When O7Si2Ti2 [C2/m] is calculated with r2SCAN+U, the percent change of axes for 1 percent of volume (a) is 0.22, the percent change of axes for 1 percent of volume (b) is 0.45 and the percent change of axes for 1 percent of volume (c) is 0.33.

When HgSe4SiTl2 [I-42m] is calculated with r2SCAN+rVV10, the percent change of axes for 1 percent of volume (a) is 0.40 and the percent change of axes for 1 percent of volume (c) is 0.21.

We ran r²SCAN on AlMgNO [Pca2_1] and found that its percent change of axes for 1 percent of volume (a) is 0.30, its percent change of axes for 1 percent of volume (b) is 0.35 and its percent change of axes for 1 percent of volume (c) is 0.36.

When Sr3W2O9 [C2/c] is calculated with r²SCAN, the percent change of axes for 1 percent of volume (a) is 0.25, the percent change of axes for 1 percent of volume (b) is 0.39 and the percent change of axes for 1 percent of volume (c) is 0.35.

We ran r²SCAN on F4O5Sr3Ti2 [I4/mmm] and found that its percent change of axes for 1 percent of volume (a) is 0.20 and its percent change of axes for 1 percent of volume (c) is 0.59.

When Mg2NF [I41/amd] is calculated with r²SCAN, the percent change of axes for 1 percent of volume (a) is 0.21 and the percent change of axes for 1 percent of volume (c) is 0.59.

When Ni3TeO6 [R3] is calculated with r2SCAN+U, the percent change of axes for 1 percent of volume (a) is 0.30 and the percent change of axes for 1 percent of volume (c) is 0.40.

When C36 Fe2Sc [P6_3/mmc] is calculated with r²SCAN, the percent change of axes for 1 percent of volume (a) is 0.33 and the percent change of axes for 1 percent of volume (c) is 0.33.

When SSe2Zn3 [Cc] is calculated with r²SCAN, the percent change of axes for 1 percent of volume (a) is 0.33, the percent change of axes for 1 percent of volume (b) is 0.34 and the percent change of axes for 1 percent of volume (c) is 0.33.

When Sr2P2O7 (strontium pyrophosphate) [Pnma] is calculated with r²SCAN, the percent change of axes for 1 percent of volume (a) is 0.28, the percent change of axes for 1 percent of volume (b) is 0.38 and the percent change of axes for 1 percent of volume (c) is 0.34.

When FeTiO3 (iron(II) titanate) [P1] is calculated with r2SCAN+U, the percent change of axes for 1 percent of volume (a) is 0.25, the percent change of axes for 1 percent of volume (b) is 0.25 and the percent change of axes for 1 percent of volume (c) is 0.37.

We ran r²SCAN on Na2PdCl4 (sodium tetrachloropalladate) [P4/ncc] and found that its percent change of axes for 1 percent of volume (a) is 0.32 and its percent change of axes for 1 percent of volume (c) is 0.37.

We ran r²SCAN on SrPdAs [P63/mmc] and found that its percent change of axes for 1 percent of volume (a) is 0.21 and its percent change of axes for 1 percent of volume (c) is 0.58.

We ran r²SCAN on Ca3OSi [Imma] and found that its percent change of axes for 1 percent of volume (a) is 0.33, its percent change of axes for 1 percent of volume (b) is 0.33 and its percent change of axes for 1 percent of volume (c) is 0.34.

We ran r²SCAN on La2MgPtO6 [P21/c] and found that its percent change of axes for 1 percent of volume (a) is 0.21, its percent change of axes for 1 percent of volume (b) is 0.48 and its percent change of axes for 1 percent of volume (c) is 0.26.

When the terbium silver selenide TbAgSe2 [I4_1md] is calculated with r²SCAN, the percent change of axes for 1 percent of volume (a) is 0.14 and the percent change of axes for 1 percent of volume (c) is 0.72.

We ran r²SCAN on Ni4Ir intermetallic [I4/m] and found that its percent change of axes for 1 percent of volume (a) is 0.33 and its percent change of axes for 1 percent of volume (c) is 0.34.

When the silver cadmium gallium telluride AgCdGaTe3 [Cm] is calculated with r2SCAN+rVV10, the percent change of axes for 1 percent of volume (a) is 0.31, the percent change of axes for 1 percent of volume (b) is 0.39 and the percent change of axes for 1 percent of volume (c) is 0.28.

When Pt2MnAl intermetallic [I4/mmm] is calculated with r²SCAN, the percent change of axes for 1 percent of volume (a) is 0.36 and the percent change of axes for 1 percent of volume (c) is 0.28.

We ran r²SCAN on Ba3Ca2N6Si2 [C2/c] and found that its percent change of axes for 1 percent of volume (a) is 0.22, its percent change of axes for 1 percent of volume (b) is 0.43 and its percent change of axes for 1 percent of volume (c) is 0.33.

We ran r²SCAN on CaSeO3 [P21/c] and found that its percent change of axes for 1 percent of volume (a) is 0.55, its percent change of axes for 1 percent of volume (b) is 0.19 and its percent change of axes for 1 percent of volume (c) is 0.25.

We ran r²SCAN on O6PSrV [P2_1/c] and found that its percent change of axes for 1 percent of volume (a) is 0.67, its percent change of axes for 1 percent of volume (b) is 0.17 and its percent change of axes for 1 percent of volume (c) is 0.16.

When the copper palladium oxide CuPdO2 [Pmna] is calculated with r²SCAN, the percent change of axes for 1 percent of volume (a) is 0.08, the percent change of axes for 1 percent of volume (b) is 0.48 and the percent change of axes for 1 percent of volume (c) is 0.44.

We ran r²SCAN on MgP4 (magnesium tetraphosphide) [P2_1/c] and found that its percent change of axes for 1 percent of volume (a) is 0.39, its percent change of axes for 1 percent of volume (b) is 0.34 and its percent change of axes for 1 percent of volume (c) is 0.26.